bare β-Si3N4(0001), C atom (bonded to 3 H and C; 2.0 Å above the adsorbate-free surface's top heavy atom; one of 7 alike) of intact adsorbed Ti(OiPr)4, coverage 0.67 per nm² by HSE06 ΔSCF on r2SCAN+rVV10 geometries (remark: not checked against measurements; the surface is metastable, as it has a lower form) -> core-level C 1s binding-energy shift (relative to C bonded to 3 H and C in gaseous Ti(OiPr)4) 0.36 eV
4H-SiC [P63mc], Sc on Si's site, 4H polytype, charge -1, on the Si site with 4 C at 1.88 to 1.89 Å, atom: C with 3 Si at 1.82 to 1.83 Å and 1 Sc at 2.11 Å, 2.1 Å from the defect by r2SCAN ΔSCF (remark: such values missed their lab check) -> C 1s binding energy shift with respect to the corresponding site in the pristine bulk -1.40 eV, C 1s core-level shift with respect to the site-averaged pristine bulk value -1.43 eV, initial-state term of ΔE<sub>B</sub>(C 1s) (defective minus perfect crystal, same site) -1.35 eV, final-state relaxation contribution to the C 1s BE shift from the perfect-lattice value at the same site -0.05 eV
Ru(0001)-(2×2) with 0.25 ML of O in hcp sites, C atom (bonded to 3 H and N; C-N 1.47 Å; one of 3 alike) of intact adsorbed SiH2(NMe2)2, adsorbate coverage of 0.99 per nm² by RPBE ΔSCF on r2SCAN+rVV10 geometries (remark: not checked against measurements; at best metastable, as a reacted form is lower; a bond of the surface opens) -> core-level C 1s binding-energy shift (relative to C bonded to 3 H and N in gaseous SiH2(NMe2)2, after adding the adsorbate-free surface's work function) -1.36 eV
hydroxyl-covered monoclinic HfO<sub>2</sub>(-111) with OH densities of 2.3 nm⁻² (terminal) and 2.3 nm⁻² (bridging), C atom (in C4H11O3Si; bonded to 3 H and C; one of 2 alike) of the adsorbed product of the step O-Si(OEt)3* + H2O → O-Si(OH)(OEt)2* + EtOH (earlier: Si(OEt)4 binds at O-H and loses OEt as EtOH), adsorbate coverage of 0.76 per nm² by r2SCAN ΔSCF on r2SCAN+rVV10 geometries (remark: not checked against measurements; the product may have lower forms) -> C 1s core-level shift (CLS) relative to C bonded to 3 H and C in gas-phase Si(OEt)4 -0.73 eV, initial-state part of the C 1s shift (relative to C bonded to 3 H and C in gaseous Si(OEt)4) 0.19 eV, final-state (screening) part of the C 1s shift (relative to C bonded to 3 H and C in gaseous Si(OEt)4) -0.92 eV
clean amorphous InGaZnO<sub>4</sub> surface, C atom (in a molecule with no bond to the surface; bonded to 2 F and 2 C; one of 4 alike) of intact adsorbed octafluorocyclobutane, adsorbate coverage of 0.86 per nm² by PBEsol ΔSCF on r2SCAN+rVV10 geometries (remark: not checked against measurements; one small patch, and a learned potential made the glass) -> core-level C 1s binding-energy shift (relative to C bonded to 2 F and 2 C in gaseous C4F8) -0.82 eV
amorphous SiO2 with 4.1 F per nm², C atom (bonded to 2 H and 2 C; C-C 1.52 Å) of intact adsorbed BuPO3H2, coverage 0.69 per nm² by r2SCAN ΔSCF on r2SCAN+rVV10 geometries (remark: not checked against measurements; one small patch, and a learned potential made the glass; the surface is metastable, as it has a lower form) -> core-level C 1s binding-energy shift (relative to C bonded to 2 H and 2 C in gaseous BuPO3H2, 1.52 and 1.52 Å from its heavy neighbours) 0.32 eV, initial-state part of the C 1s shift (relative to C bonded to 2 H and 2 C in gaseous BuPO3H2, 1.52 and 1.52 Å from its heavy neighbours) 0.94 eV, final-state (screening) part of the C 1s shift (relative to C bonded to 2 H and 2 C in gaseous BuPO3H2, 1.52 and 1.52 Å from its heavy neighbours) -0.62 eV
hydroxylated monoclinic ZrO2(-111), with 4.5 bridging OH per nm², C atom (bonded to O and Ru; one of 3 alike) of intact adsorbed tricarbonyl(1,3-cyclohexadiene)ruthenium, coverage 0.75 per nm² by HSE06 ΔSCF on r2SCAN+rVV10 geometries (remark: not checked against measurements) -> core-level C 1s binding-energy shift (relative to C bonded to O and Ru in gaseous Ru(chd)(CO)3) -0.55 eV
SiO<sub>2</sub>/4H-SiC(11-20), C atom (bonded to 4 Si at 1.81 to 1.91 Å; bonded to the added Si; 2.3 Å into the 4H-SiC from the interface) at Si on C's site (charge +2; 2.6 Å into the 4H-SiC from the interface) in a stack by HSE06 ΔSCF (remark: atoms' shifts narrowly missed their lab check; one small model of the interface; includes a wider rearrangement of the stack; atoms move off their sites; not converged with the cell's size) -> C 1s core-level shift (CLS) referenced to the average binding energy inside the 4H-SiC with the defect absent 0.81 eV
Si(100)-(2×1) with the dangling bond of every dimer atom saturated by one H, C atom (in a molecule with no bond to the surface; bonded to 3 H and N; one of 10 alike) of intact adsorbed Ta(NMe2)5, adsorbate coverage of 0.85 per nm² by r2SCAN ΔSCF on r2SCAN+rVV10 geometries (remark: not checked against measurements) -> core-level C 1s binding-energy shift relative to C bonded to 3 H and N in gaseous Ta(NMe2)5 -0.93 eV, initial-state part of the C 1s shift (relative to C bonded to 3 H and N in gaseous Ta(NMe2)5) 0.15 eV, final-state (screening) part of the C 1s shift (relative to C bonded to 3 H and N in gaseous Ta(NMe2)5) -1.08 eV
W(110), with half a layer of O in threefold hollows (2×1), C atom (in C2H6N; bonded to 3 H and N; one of 2 alike) of the adsorbed product of the step Ti(NMe2)4 → Ti(NMe2)3* + NMe2*, coverage 0.88 per nm² by PBEsol ΔSCF on r2SCAN+rVV10 geometries (remark: not checked against measurements; the product may have lower forms) -> core-level C 1s binding-energy shift (relative to C bonded to 3 H and N in gaseous Ti(NMe2)4, a mean over 8 such atoms, after adding the adsorbate-free surface's work function) -0.42 eV
bare Ta(110), C atom (bonded to H, 2 C and O) of intact adsorbed iPrOH, coverage 0.81 per nm² by PBEsol ΔSCF on r2SCAN+rVV10 geometries (remark: not checked against measurements; at best metastable, as a reacted form is lower) -> core-level C 1s binding-energy shift (relative to C bonded to H, O and 2 C in gaseous iPrOH, after adding the adsorbate-free surface's work function) -0.82 eV
(111) surface of iridium with 25% of its fcc hollows occupied by oxygen in a 2×2 superstructure, C atom (bonded to 3 H and N; one of 8 alike) of intact adsorbed Zr(NMe2)4, adsorbate coverage of 0.98 per nm² by RPBE ΔSCF on r2SCAN+rVV10 geometries (remark: not checked against measurements) -> core-level C 1s binding-energy shift (relative to C bonded to 3 H and N in gaseous Zr(NMe2)4, a mean over 8 such atoms, after adding the adsorbate-free surface's work function) -0.90 eV